Calculated properties

SrSiF6 (space group R-3m) by r²SCAN0 → magnetic moment 0.00 μB/atom
MgSn2F6 (space group P21/c), metal: Mg by DFT (r2SCAN) → reduction limit against Mg 2.15 V, capacity for Mg of the first step of reduction 285 mAh/g, oxidation limit against Mg 2.40 V, capacity for Mg of the first step of oxidation 64 mAh/g
Au₃Ca₃Sb₄ (space group I4̄3d, No. 220) by DFT (r2SCAN) → formation energy -0.74 eV/atom
BaReO3Cl3 (space group Pc) by r²SCAN+rVV10 → volume 21.1 Å³/atom
Pd₃Li₂As₂O₁₀ (space group P1̄, No. 2) by the learned potential PET-MAD, at its own relaxed structure and not DFT's → volume, as a learned potential alone relaxes it 11.87 Å³ per atom, formation energy, as a learned potential alone relaxes it -1.006 eV per atom, energy above rivals, as a learned potential alone relaxes it 219 meV per atom
Tl3SbS3 (space group R3m) by r²SCAN+rVV10 → formation energy -0.29 eV/atom
Hf5Os4Pd (space group P4/mmm) by DFT (PBE) → magnetic moment 0.00 μB/atom
HfLiNS (space group R3̄m, No. 166) by DFT (r2SCAN) → calculated least direct gap 2.64 eV